Hg8S3Se5 (R3m); r2SCAN; calculated band gap 0.0 eV
FeGa (Pm-3m, cubic), keeping the FeAl lattice; mTASK; density of states within about 0.2 eV of the Fermi level 0.780 states/eV per atom; mean Fermi velocity 4.414 10⁵ m/s; spin polarisation near the Fermi level -74.81 %; largest spin moment on one atom 2.539 μB
ordered PdGe0.4Si0.6 (P4/mmm, tetragonal), keeping the Ru5Ge2Si3 lattice; MVS; density of states within about 0.2 eV of the Fermi level 0.289 states/eV per atom
Sc2Se2Te (Immm, orthorhombic); PET-OMat-S (machine-learned potential); bulk modulus 44 GPa
AsNS2F6 (C2/m, monoclinic); optB88-vdW; lowest optical phonon at the zone centre (negative if imaginary) 72.34 cm⁻¹
TeAsI (P3m1); r²SCAN+D3(BJ); calculated band gap 1.2 eV
MgCrO2 (P4/mmm); SOGGA (remark: not the ground state); net magnetic moment 0.9 μB/atom
BaAl2AgSi (I4mm, tetragonal); PBEsol; formation energy -0.4 eV/atom
LaMnSi3 (Fmm2, orthorhombic); HSE06; calculated band gap 0.0 eV
Zn8SeTe7 (P-4m2); BLYP+D3(BJ); mean electron effective mass 0.09 m_e
RbNaNb2O6 (Pm), on the lattice of KNaNb2O6; HSE06; calculated smallest direct gap 3.737 eV
Ge3InGaTe6 (R3m, rhombohedral); rVV10; lowest optical phonon at the zone centre (negative if imaginary) 21.10 cm⁻¹
L12 Pt3Ga; PBEsol (remark: without LO-TO splitting); highest zone-center phonon frequency 198 cm-1
Zr3S2 (I4/mmm, tetragonal); TASK; calculated band gap 0.0 eV
MgSc2C (R-3m, rhombohedral); r2SCAN; lowest optical phonon at the zone centre (negative if imaginary) 93.76 cm⁻¹; resistivity from phonons at 300 K (in the basal plane) 16.78 μΩ cm; resistivity from phonons at 300 K (along c) 287.9 μΩ cm; electron-phonon coupling constant λ 0.212; electrons' mean free path at 300 K 8.923 nm
Na2HOBr (P2_1/m, monoclinic); r²SCAN+D4; volume 16 Å³/atom